First-principles data

When Ag6 Cl12 Ti1 (space group R$\bar{3}$, #148) is calculated with r2SCAN+rVV10, the formation enthalpy is -0.96 eV/atom.
When BaCaB2O5 (space group P21/c) is calculated with r²SCAN, the formation enthalpy is -3.04 eV/atom.